First-principles data

According to PBEsol + non-self-consistent spin-orbit coupling on rescaled r2SCAN geometries, a freestanding [110]-oriented nanowire, 0.48 nm in diameter, of W₂N (ditungsten nitride) (space group I4₁/amd) (9-atom W₆N₃ repeat unit) (remark: partly reconstructed from the ideal cut; functionals differ widely on its moments) has a DOS at EF of 0.476 states/(eV atom).

At the DD-PBE0 on HSE06 geometries level, nitrogen at the oxygen position adjacent to a fluorine interstitial in monoclinic zirconium(IV) oxide (space group P2₁/c) (charge -1, spin 1/2, on the O site with 3 Zr at a mean 2.09 Å, about C1 symmetry, nucleus: Zr with 6 O at 2.05 to 2.32 Å and 1 N at 2.18 Å, 2.18 Å from the atom with the most spin) (remark: this charge is never the stable one; the isotropic part is numerically unsure by about 3 MHz; the isotropic part lacks core polarization) shows a ⁹¹Zr isotropic hyperfine coupling constant of 8.53 MHz.

At the DD-PBE0 on HSE06 geometries level, carbon at the aluminum position adjacent to lanthanum at the aluminum position in corundum (aluminum(III) oxide) (charge 0, spin 1/2, about C1 symmetry, nucleus: C with 3 O at 1.34 to 1.42 Å, part of the defect and with the most spin) shows a ¹³C Fermi contact term a of 687 MHz, a ¹³C anisotropic hyperfine parameter b (A∥ = a + 2b) of 75.4 MHz and an atomic spin population (Voronoi partitioning) of 0.698 electrons.

At the r2SCAN on r2SCAN+rVV10 geometries level, a C atom (in C3NiO3; bonded to O and Ni; one of 2 alike) of the adsorbed product of the step Ni(CO)4 → Ni(CO)3* + CO on hydroxylated (1̄11) face of monoclinic-phase HfO₂ bearing 2.3 terminal and 2.3 bridging OH groups per square nanometer (adsorption density 0.76 nm⁻²) (remark: the product may have lower forms; less sure, as electrons probably drifted into a level that the hole pulls down) shows a Bader charge of C with the core hole (hole charge included) of 0.47 e and a gain in QTAIM electron population of the adsorbate due to the core hole (exaggerates the charge transfer) of 0.21.

At the r2SCAN level, an In atom (bonded to 5 O; 3.40 Å from the defect) at an O vacancy (charge +2; the missing O was bonded to 3 In; nearest metals In at 2.5 Å, In at 2.6 Å, In at 2.6 Å, In at 3.4 Å and In at 3.4 Å) in amorphous In-Zn oxide (In:Zn = 5:1) (remark: such values missed their lab check, which had only other elements; a learned potential made the glass) shows a ¹¹⁵In nuclear quadrupole coupling constant (C_Q) of 246 MHz and a η (EFG) of 0.42.

At the HSE06 ΔSCF on r2SCAN+rVV10 geometries level, an N atom (bonded to 2 C and Sn; one of 3 alike) of intact adsorbed Sn(NMe2)4 on (101) facet of SiO₂ in the α-cristobalite phase capped with 4.9 F per nm² (adsorption density 0.61 nm⁻²) (remark: its lab check passed, but had no case like this) shows an EB(N 1s) (adsorbate-free surface E_vac = 0, calibrated to one experimental line) of 404.27 eV.

According to rev-vdW-DF2, an adlayer of ZrCp on Al-terminated D023-ZrAl3(110) (lateral cell area: 2.45 nm²) (remark: at best metastable in rev-vdW-DF2; a forced packing, past saturation) has an eΦ at an adsorbate coverage of 4.5 per nm² of 3.39 eV and a Bader net charge per adsorbed species (mean) at 4.5/nm² of 0.38 e.

At the r2SCAN+rVV10 level, Hf₀.₅Zr₀.₅O₂:(La,Mo) in the polar Pca2₁ phase, on 12.5% and 6.25% of cation sites respectively (zero stress, single Hf₁₃Zr₁₃La₄Mo₂O₆₄ SQS, homogeneous polarization switching via the tetragonal phase) (remark: not checked against measurements) shows a ΔE between final and initial polarization states, E_final − E_initial, with dopants kept on their original sites of -3.4 meV per formula unit and a spontaneous polarisation along c, taken as half the switched charge of 40.1 μC/cm2.

At the RPBE on rescaled r2SCAN geometries level, a pair of substitutional Zr and Cl atoms on the Cu sublattice of Cu (copper) (space group Fm3̄m) (108-site cell, d_pair = 4.59 Å, site-to-site distance 4.37 Å, 2 host neighbors in common) (remark: the same calculation in r2SCAN missed its lab check on indium's pairs in Cu and Ag) shows a binding energy (positive for attraction) of 0.081 eV.

According to PBE0-D3(BJ)//ωB97X-D3(BJ), gaseous AlMe2(PH3) (name: dimethyl(phosphine)aluminium) (remark: not checked against measurements; another form is lower in this method) has an adiabatic electron affinity EA_ad (anion fragments into a weakly bound complex) of 0.45 eV and an E(neutral) − E(anion) at the optimised anion geometry (weakly bound fragments) of 1.17 eV.

At the r2SCAN level, sulfur at a substitutional site adjacent to tellurium at a substitutional site in Si (elemental silicon) (charge +1, nearly C3v symmetry, atom: the defect's S, with 3 Si as neighbours) (remark: a nearby empty level may soften the modes too much) shows a largest wavenumber from the one-atom partial Hessian (rest of the lattice frozen) of 293 1/cm, a single-atom vibrational frequency along the axis of intermediate stiffness with all other atoms frozen of 256 1/cm, a single-atom vibrational frequency in the softest direction with all other atoms frozen of 174 1/cm and a largest wavenumber from the one-atom partial Hessian (rest of the 64-site supercell frozen, one k-point) of 296 1/cm.

At the optB88-vdW//rev-vdW-DF2 level, RhF₂ on the Al/Rh-terminated (110) surface of RhAl at an initial Al(CH₃) coverage of 5.9 nm⁻² (lateral cell area: 1.01 nm²) (remark: the same calculation in rev-vdW-DF2 missed its lab check on clean surfaces; the layer rearranges into a higher form than its reference, and a lower one may exist) shows a formation energy relative to Rh(s), HF(g) and H₂(g) of -0.01 eV and a ΔE_ads relative to the clean surface (positive = weaker adsorption) of 0.55 eV.

At the r2SCAN+rVV10 level, an isolated Zn atom on pristine Pnma-NiSi(010) (b < a, c) (surface reactions not excluded) (remark: this method missed its lab check; it reacts with the surface, and a lower structure may well be missing; the thin slab distorts; the surface is metastable, as it has a lower form) shows an adatom binding energy Eb, free-atom reference (positive = bound) of 2.07 eV.

At the ωB97X-D3(BJ) level, the transition state of the gas-phase protolysis PtH(CH3)(cod) + H2 → PtH2(cod) + CH4 (singlet path, step 2 of 2; cod: 1,5-cyclooctadiene) shows an absolute value of the imaginary frequency of 952 1/cm, an internuclear distance R(Pt–H) of the additional bond between the two reactant fragments of 1.61 Å, a Pt-H Mayer bond order (extra bond between the reactants) of 0.57 and a sum of Hirshfeld atomic charges Σq over the fragment from reactant 1 of 0.10 e.

According to LDA, HfO₂:(Al,Mo) in the polar Pca2₁ phase, on 6.25% and 3.12% of cation sites respectively (zero stress, single Hf₂₉Al₂MoO₆₄ SQS, homogeneous polarization switching via the tetragonal phase) (remark: not checked against measurements; the tetragonal structure is distorted) has a ferroelectric switching energy barrier of 48.3 meV per formula unit, a ΔE between final and initial polarization states, E_final − E_initial, with dopants kept on their original sites of 9.7 meV per formula unit and a spontaneous polarisation along c, taken as half the switched charge of 52.5 μC/cm2.

At the r2SCAN level, silver at the zinc position adjacent to silicon at the zinc position in ZnO (zinc monoxide) (charge +1, atom: O with 1 Si at 1.66 Å and 3 Zn at 2.13 to 2.17 Å, 1.7 Å from the defect) shows a ground-state partial charge on oxygen from Bader analysis of -1.49 e and an O Bader charge variation ΔQ with respect to the perfect lattice of -0.22 e.

At the r2SCAN+rVV10 level, the etch step CF3I(g) → CF3 (on 1 Ga) + I (on 1 Ga), where the CF3 is held only through its F, with no bond from its C to the surface (CF3I breaking its C-I bond) on bare GaN(101̄0) slab (0.99 nm² slab model) (remark: charges from the smooth valence density) shows a Bader effective charge of the reacting Ga atom at the reaction's saddle point of 1.51 e, a Bader effective charge of the reacting N atom at the reaction's saddle point of -1.52 e, a Bader effective charge of the reacting C atom at the reaction's saddle point of 1.96 e and a Bader effective charge of the reacting I atom at the reaction's saddle point of -0.38 e.

At the RPBE on rescaled r2SCAN geometries level, a pair of substitutional manganese (replacing cobalt) and interstitial oxygen atoms in Co (cobalt metal) (space group Fm3̄m) (108-site supercell, 3.09 Å separation, 3 shared host neighbours, O coordinated by 6 Co, parallel moments) (remark: not checked against measurements) shows a binding energy (positive for attraction) of -0.014 eV.

According to r2SCAN+rVV10, (0001)-oriented wurtzite-type Al₀.₆₇Sc₀.₃₃N between Ru(0001) electrodes at zero bias (8 cation planes thick, ordered alloy with zigzag chains of the rarer cation, hcp Ru strained to fit the film, abrupt single-domain model, polarized from bottom to top, with one N moved from the film's outermost layer into the electrode at the top interface, one per 83 Å², neutral cell, planes counted from the interface that the polarization points away from) (remark: not checked against measurements) has a mean cation Bader charge q_Bader in cation plane 7 of 2.22 e and a mean cation Bader charge q_Bader in cation plane 8 of 2.06 e.

According to HSE06, zirconium at the barium position in rhombohedral barium metatitanate (space group R3m) (remark: a further charge may be stable) has a highest stable charge state of 2 e and a lowest stable charge state q of 0.00 e.

According to r2SCAN (VASP), interstitial lithium atom at an I₂-type stacking fault on (0001) in CdSe (cadmium(II) selenide) (space group P6₃mc) (q = +1, with respect to the lowest-energy bulk site on the polar fault's low-energy side) (remark: not checked against measurements; uncertain by about 0.01 eV from the potential step across the fault) has a defect site energy at a distance of 12.3 Å from the central plane of the fault in the anion-face direction (coordination: 4 Se, 1 Cd) of 0.198 eV and a site energy at 12.8 Å from the fault center toward the cation face, next to 3 Se of 0.052 eV.

According to RPBE + harmonic transition-state theory on rescaled rev-vdW-DF2 geometries and vibrations, inward B diffusion at Ru(101̄1) (1.5 × 10¹⁴ B atoms/cm², migration from the most favorable site no deeper than 2.15 Å to the most favorable one 2.15–4.3 Å deep) (remark: not checked against measurements; a host atom moved far off its site) has a log₁₀ rate constant (s⁻¹) at 200 °C of -10.6, a log₁₀ rate constant (s⁻¹) at 300 °C of -6.5 and a log₁₀ rate constant (s⁻¹) at 400 °C of -3.7.

At the r2SCAN on HSE06 geometries level, interstitial Co in zinc-blende SiGe (space group F-43m) (an ordered alloy, charge +1, spin 1, about Td symmetry, nucleus: Ge with 4 Si at 2.40 Å, 4.86 Å from the atom with the most spin, mean of 4 alike) (remark: the isotropic part lacks core polarization) shows an isotropic ⁷³Ge hyperfine constant of 1.27 MHz and an anisotropic ⁷³Ge hyperfine coupling constant b (A∥ = a + 2b) of 0.05 MHz.

At the HSE06 at r2SCAN's lattice level, beryllium at the gallium position adjacent to chlorine at the oxygen position in β-gallium sesquioxide (space group C2/m) (+2 charge state, on 4-fold gallium and 3-fold oxygen sites, in C1 symmetry) (remark: the ground state's spin is unsure) shows an average Be–O bond length over 3 bonds to the defect Be of 1.594 Å and a d(Cl–O) at the defect of 1.656 Å.